Task: estimate the r2SCAN meta-GGA result for Zr₃MnO₄F₆ in Fm3̄m.
Answer: calculated band gap on the k-point mesh, which may exceed the true gap (0 if below 0.1 eV) 3.72 eV

Task: estimate the PBE+U result for Cu₃Eu₃Sb₄ in I4̄3d.
Answer: calculated band gap on the k-point mesh, which may exceed the true gap (0 if below 0.1 eV) 0.00 eV

Task: estimate the r2SCAN meta-GGA result for Mn₂KCs₂F₇ in I4/mmm.
Answer: calculated band gap on the k-point mesh, which may exceed the true gap (0 if below 0.1 eV) 3.59 eV

Task: estimate the GGA-PBE result for V₁₃Dy₃C₂ in P6/mmm (remark: 4f levels left out).
Answer: calculated band gap on the k-point mesh, which may exceed the true gap (0 if below 0.1 eV) 0.00 eV

Task: estimate the PBE+U result for CrFeLiF₆ in C2/c.
Answer: calculated band gap on the k-point mesh, which may exceed the true gap (0 if below 0.1 eV) 2.85 eV

Task: estimate the PBE+U result for CsMn2F5 in Imma.
Answer: calculated band gap on the k-point mesh, which may exceed the true gap (0 if below 0.1 eV) 2.15 eV

Q: What does GGA-PBE give for Mn₂Lu₅C₇ in Cmmm?
A: The calculated band gap on the k-point mesh, which may exceed the true gap (0 if below 0.1 eV) is 0.00 eV.

Task: estimate the PBE+U result for AgNi₃O₄ in Fm3̄m.
Answer: calculated band gap on the k-point mesh, which may exceed the true gap (0 if below 0.1 eV) 0.00 eV